DD-RSH-CAM gives interstitial Al in ZrSiO4 in I41/amd (remark: this charge state isn't settled) a distance from the Al atom to its nearest neighbour, O (charge +3) of 1.80 Å, a distance from the Al atom to its nearest neighbour, O (charge +1) of 1.68 Å, a distance from the Al atom to its nearest neighbour, O (charge 0) of 1.69 Å, a distance from the Al atom to its nearest neighbour, O (charge -1) of 1.70 Å and a distance from the Al atom to its nearest neighbour, O (charge -3) of 1.81 Å.
RPBE//rev-vdW-DF2 gives the dissociation of adsorbed Al(C₂H₅)₃ into adsorbed Al(C₂H₅)₂ and C₂H₅ on the Al/Rh-terminated RhAl(110) surface bearing 9.9 F atoms per nm² (1.01 nm² of surface per periodic cell) (remark: the layer has a lower arrangement that the search missed; the surface itself rearranges; counts from the reactant's rearranged layer; the top may be too high, as its layer is in a higher form than the reactant's; the search may have missed a lower arrangement of the layer; may include a further rebuilding of the surface; it binds differently on the clean surface) an energy of the transition state less that on the clean surface, both relative to the gas of -0.49 eV.
r2SCAN meta-GGA predicts that AlAs (aluminum arsenide) in F-43m, #216 (uniaxial tension along [100] superimposed on a constant hydrostatic tensile stress of 2 GPa, other stress components relaxed, stress and strain relative to the hydrostatic state) has a distance between the Al-As neighbours that the load stretches most (at 12.5% tensile strain) of 2.543 Å, a distance between the Al-As neighbours that the load stretches most (at 15% tensile strain) of 2.560 Å, a distance between the Al-As neighbours that the load stretches most (at 17.5% tensile strain) of 2.580 Å, a distance between the Al-As neighbours that the load stretches most (at 20% tensile strain) of 2.600 Å, a distance between the Al-As neighbours that the load stretches most (at 22.5% tensile strain) of 2.622 Å and a distance between the Al-As neighbours that the load stretches most (at 25% tensile strain) of 2.645 Å.
r2SCAN + transition-state theory predicts that substitutional Cl at the O site in low-density amorphous InGaZnO₄ (ρ = 5.24 g/cm³) (per-site values, averaged) (remark: a learned potential made the glass; not checked against measurements; only 4 of 8 sites gave a value; a lower hop is often missed; one hop doesn't show how mobile it is) has a log10 of the lowest-barrier hop's rate per second (charge +1, Cl moves to another place, at 100 °C) of -5.9, a log10 of the lowest-barrier hop's rate per second (charge +1, Cl moves to another place, at 250 °C) of -0.5 and a log10 of the lowest-barrier hop's rate per second (charge +1, Cl moves to another place, at 400 °C) of 2.5.
HSE06 on r2SCAN geometries gives an In atom (bonded to 6 O; 3.92 Å from the defect) at an O vacancy (charge +2; the missing O was bonded to 2 In and 2 Zn; nearest metals In at 2.3 Å, In at 2.5 Å, Zn at 2.5 Å, Zn at 2.7 Å and Zn at 2.8 Å) in amorphous In-Ga-Zn oxide (In:Ga:Zn = 5:1:3) (remark: such values missed their lab check, which had only other elements; a learned potential made the glass; includes a lasting rearrangement of the glass) a quadrupole coupling C_Q of ¹¹⁵In of -268 MHz.
CCSD(T)//ωB97X-D3(BJ) gives MoF₅ + TiCl₄ → MoClF₄ + TiCl₃F (gas-phase ligand exchange) (remark: not checked against measurements) a reaction enthalpy at 298 K of -23.5 kJ/mol.
r2SCAN molecular dynamics gives the recoil ejection of F from the surface of Mo(110), with half a layer of O in threefold hollows (2×1), then modified (added F: 3.6 per nm²) (F recoil perpendicular to and away from the surface, outermost site, 3 F–Mo surface bonds, cell area 1.12 nm², 0 K) (remark: this method missed its lab check on differences between elements' cohesive energies) a threshold recoil energy of 5.13 eV and a ratio of the threshold recoil energy to the frozen-atom removal energy of 1.04.
optB88-vdW//rev-vdW-DF2 predicts that Ru(C2H5)Cp(CO)2 adsorbed on Ru(0001) precovered with 5.0 O per nm² (1.59 nm² of surface per periodic cell) (remark: the same calculation in rev-vdW-DF2 missed its lab check on clean surfaces) has a change in adsorption energy from the clean surface (positive if weaker) of 0.49 eV.
optB86b-vdW on r2SCAN geometries predicts that La on Al's site in Al in Fm-3m (remark: not checked against measurements) has a solution energy (against bulk La) of 0.58 eV.
rev-vdW-DF2 predicts that the reaction HCl* → Cl* + H* on Ru/Si-terminated CsCl-type RuSi(110) precovered with 6.2 P per nm² (0.97 nm² of surface per periodic cell) (remark: this method missed its lab check on clean surfaces' barriers) has an activation barrier from the adsorbed reactant of 0.26 eV and an energy of the transition state relative to the gas-phase reactant of -0.01 eV.
RPBE + transition-state theory with a kT/h prefactor gives a regular C-C bond near the interface of SiO2 on the polar faces of 4H-SiC (model 4) (1.1 Å into the 4H-SiC from interface 1, the Si face, (0001), of 4H-SiC against SiO2, total charge 0, reaction: C-C + H2O → C-OH + H-C) (remark: one path at one site in one model; not checked against measurements) a log10 of the zero-point-corrected forward rate per second (at 125 °C) of -27.9, a log10 of the zero-point-corrected forward rate per second (at 400 °C) of -11.0, a log10 of the zero-point-corrected reverse rate per second (at 125 °C) of -10.8 and a log10 of the zero-point-corrected reverse rate per second (at 400 °C) of -0.9.
HSE06 hybrid DFT predicts that yttrium replacing hafnium paired with fluorine replacing oxygen in monoclinic hafnium dioxide in P2₁/c, #14 (charge -1, spin 1/2, on the O site with 3 Hf at a mean 2.08 Å, about C1 symmetry, nucleus: Hf with 7 O at 2.04 to 2.24 Å, 3.53 Å from the atom with the most spin) (remark: hardly checked against measurements for such a metal; the orbital term is left out, and may be large; the isotropic part lacks core polarization) has a principal ¹⁷⁷Hf hyperfine value (smallest in size) of 11.7 MHz, a principal ¹⁷⁷Hf hyperfine value (middle in size) of 12.6 MHz and a principal ¹⁷⁷Hf hyperfine value (largest in size) of 12.9 MHz.
DD-PBE0 on HSE06 geometries predicts that germanium replacing gallium paired with calcium replacing gallium in wurtzite gallium(III) nitride (charge +1, spin 1/2, about C1 symmetry, nucleus: Ga with 4 N at 1.92 to 1.96 Å, 1.96 Å from the atom with the most spin, the lower in isotropic coupling's size of 2 such) (remark: the isotropic part lacks core polarization) has an isotropic ⁶⁹Ga hyperfine coupling a of -93.2 MHz and an axial ⁶⁹Ga hyperfine coupling b (A∥ = a + 2b) of 1.80 MHz.
optB86b-vdW on r2SCAN geometries gives Ni on Al's site in AuAl2 in Fm-3m (remark: not checked against measurements) a solution energy (against bulk Ni and bulk Al) of 1.11 eV.
rev-vdW-DF2 gives loss of SiH₃ from adsorbed SiH₃N(CH₃)₂, giving N(CH₃)₂* and SiH₃*, on Si-terminated NbSi₂(10-12) already carrying 3.9 CH₃O per nm² (1.53 nm² of surface per periodic cell) (remark: this method missed its lab check on clean surfaces' barriers; an adsorbed state may be short-lived; only an estimate, as no saddle converged; further bonds break past the saddle) an activation barrier from the adsorbed reactant of 0.14 eV.
binary-encounter-Bethe (BEB) theory on G0W0 levels//ωB97X-D3(BJ) predicts that gaseous SiH2(NCO) (name: dihydrido(isocyanato)silicon) (remark: this method missed its lab check) has a peak total electron-impact ionization cross section of 8.58 Å².
PBEsol on HSE06 geometries gives a substitutional titanium atom in cubic diamond (carbon) (spin-1/2 center with charge +1 and roughly C1 symmetry) a net spin on all the C atoms of 0.85 electrons and a net spin on all the Ti atoms of 0.15 electrons.
r2SCAN meta-GGA gives Ca and Zr co-doped wurtzite Al₀.₇₅Sc₀.₂₅N (8.33% and 8.33% of cation sites, respectively) (zero external stress, single Al₂₈Sc₁₂Zr₄Ca₄N₄₈ SQS cell, concerted ferroelectric switching via layered hexagonal geometry) (remark: the same calculation in r2SCAN+rVV10 missed its lab check; real films switch at far lower fields) an intrinsic coercive field from the path's steepest slope (forward) of 12.9 MV/cm and an intrinsic coercive field from the path's steepest slope (backward) of 12.1 MV/cm.
binary-encounter-Bethe (BEB) theory on G0W0 levels//ωB97X-D3(BJ) gives gaseous AlH(OtBu) (name: (tert-butoxo)hydridoaluminium) (remark: not checked against measurements) an electron-impact ionization rate coefficient (Maxwellian electrons, kT = 2 eV) of 6e-16 m³/s, an electron-impact ionization rate coefficient (Maxwellian electrons, kT = 3 eV) of 4.1e-15 m³/s, an electron-impact ionization rate coefficient (Maxwellian electrons, kT = 5 eV) of 2.5e-14 m³/s and an electron-impact ionization rate coefficient (Maxwellian electrons, kT = 10 eV) of 1.2e-13 m³/s.
HSE06 (partly with r2SCAN force constants) + T-matrix gives Ag on Si's site in 3C-SiC in F-43m (neutral, 3 unpaired electrons) (remark: not checked against measurements; leaves out scattering by the defect's spin or reorientation; from a small supercell, whose images affect the defect strongly) a lowest resonant phonon-scattering frequency (sharp or broad, from the scattering phase shifts) of 3.8 THz.
rev-vdW-DF2 gives CH3CH adsorbed on Rh(100) (remark: this method missed its lab check) a formation energy (against CH4(g) and H2(g)) of 1.03 eV.
HSE06 band edges on the r2SCAN+rVV10 line-up predicts that a shorted capacitor of tetragonal (P4mm) PbTiO3 (001) between Au(001) electrodes (16 cation planes thick, ending in TiO2 below and PbO above, fcc Au strained to fit the film, abrupt single-domain model, polarized toward the top interface, reached by spontaneous reversal from the opposite polarity) (remark: this method missed its lab check; the electrode is strained by up to 5.7%) has an electron barrier (interface that the polarization points away from) of 1.66 eV, an electron barrier (interface that the polarization points toward) of 0.93 eV, a hole barrier (interface that the polarization points away from) of 1.23 eV and a hole barrier (interface that the polarization points toward) of 1.96 eV.
r2SCAN meta-GGA gives an unsupported nanowire of diameter 1.24 nm with its axis along [0001], made of Pd₂Si (palladium silicide) in P-62m, #189 (Pd₂₀Si₁₀ per period, 30 atoms in total) a mean change in bond length on relaxing from the ideal cut of -1.1 % and a largest distance between nuclei across the wire of 11.2 Å.
ωB97M-V/C-PCM//B3LYP-D4 gives the aqueous cleavage of the Si-N bond of Si(OSiH3)(NH2)2-NHSiH3 (a cluster model of silicon oxynitride) by two HF (3 further explicit waters, etchant at 1 mol/L, its parts already together, associative path) (remark: this method missed its lab check) a Gibbs energy of the product complex relative to the separated reactants (25 °C) of -128.2 kJ/mol.
HSE06 hybrid DFT gives a substitutional sulfur atom paired with a substitutional platinum atom in diamond cubic silicon in Fd-3m, #227 (charge +1, spin 1/2, about C1 symmetry, nucleus: Si with 1 Pt at 2.33 Å and 3 Si at 2.34 to 2.41 Å, 2.33 Å from the atom with the most spin) (remark: the isotropic part lacks core polarization) an isotropic ²⁹Si hyperfine coupling a of -36.7 MHz and an axial ²⁹Si hyperfine coupling b (A∥ = a + 2b) of -7.44 MHz.
TASK on r2SCAN geometries gives heavily cadmium-doped 4H-SiC (P6_3mc) with 1.56% carbon-site substitution (7.6×10²⁰ cm⁻³) (neutral impurity under periodic boundary conditions, hexagonal-layer site surrounded by 4 Si, site-symmetry group 3m, cell held at the undoped r2SCAN lattice, without spin-orbit coupling) (remark: not checked against measurements) a computed mean energy of the second-lowest minority-spin impurity band in the gap (above the valence band edge) of 2.74 eV, a computed bottom of the second-lowest minority-spin impurity band in the gap (above the valence band edge) of 2.47 eV, a computed top of the second-lowest minority-spin impurity band in the gap (above the valence band edge) of 2.97 eV, a filling of the second-lowest minority-spin impurity band in the gap of 0.0 %, a share on Cd of the second-lowest minority-spin impurity band in the gap of 30 % and a share on Cd's neighbors of the second-lowest minority-spin impurity band in the gap of 28 %.
HSE06 on r2SCAN geometries predicts that an O atom (bonded to 2 Ga and 1 Zn; 2.63 Å from the defect) at an O vacancy with one H 2.5 Å away (charge -1; as H on metal; the missing O was bonded to 2 Ga and 2 Zn; the metals nearest to the vacant site are Zn at 1.6 Å, Ga at 2.1 Å, Ga at 2.2 Å, Zn at 2.4 Å and Ga at 3.6 Å) in gallium zinc oxide (amorphous, 2 Ga per 1 Zn) (remark: such values missed their lab check; a learned potential made the glass; metals trap two of the electrons) has a quadrupole coupling C_Q of ¹⁷O of 4.67 MHz.
PBEsol on r2SCAN geometries predicts that rhodium diffusion by exchange with a vacancy in TiTaN₂ in I4₁/amd, #141 (ordered compound, not a random alloy, X_N–V_N pair (X = migrating atom)) (remark: not checked against measurements; activation energies built on it missed their lab check) has a migration barrier (in all three dimensions) of 2.73 eV and a top of the highest hop in which the guest moves (above the lowest guest-vacancy pair) of 1.21 eV.
CCSD(T)//ωB97X-D3(BJ) predicts that the gas-phase dissociative ionization e⁻ + GaMe(Me-amd) → GaMe⁺ + Me-amd + 2 e⁻ (Me-amd: N,N'-dimethylacetamidinato) (remark: not checked against measurements) has a thermochemical threshold energy at 0 K of 10.21 eV.
optB86b-vdW predicts that a parallel bilayer of MgCl2 on GaS in AbbA CaB stacking (sites lettered from the bottom, anions in capitals, strained to a common lattice) (remark: not checked against measurements) has an energy relative to AbbA BcA stacking of -0.31 meV per unit cell, an interlayer spacing between the facing atomic planes of 3.131 Å, an electrostatic potential step (vacuum above minus below) of 106.0 mV, an interlayer shear mode of rigid layers of 18.4 cm-1 and an interlayer breathing mode of rigid layers of 37.4 cm-1.
DD-PBE0 on HSE06 geometries predicts that titanium replacing hafnium paired with aluminum replacing hafnium in ordered Hf₀.₅Zr₀.₅O₂ in Pc, #7 (polar orthorhombic phase, Hf and Zr in alternate (001) planes, charge -2, spin 1/2, about C1 symmetry, nucleus: O with 1 Ti at 2.07 Å, 1 Zr at 2.10 Å and 1 Hf at 2.13 Å, 2.07 Å from the atom with the most spin) has an isotropic ¹⁷O hyperfine coupling a of 3.92 MHz, an axial ¹⁷O hyperfine coupling b (A∥ = a + 2b) of -2.11 MHz, a quadrupole coupling eQVzz/h of ¹⁷O of 1.84 MHz and a net spin on the atom (in its Voronoi cell) of 0.017 electrons.
PBEsol on HSE06 geometries gives In on Ge's site next to N on Ge's site in diamond-cubic Ge in Fd-3m (at the measured lattice, charge -1, spin 1/2, about C3v symmetry, nucleus: In with 1 N at 2.32 Å and 3 Ge at 2.60 Å, part of the defect, 3.46 Å from the atom with the most spin) (remark: the cell is far too small for this state; sensitive to the k-mesh; rough, as it's sensitive to the k-mesh; the isotropic part lacks core polarization) an isotropic ¹¹⁵In hyperfine coupling a of -2.96 MHz and an axial ¹¹⁵In hyperfine coupling b (A∥ = a + 2b) of 5.70 MHz.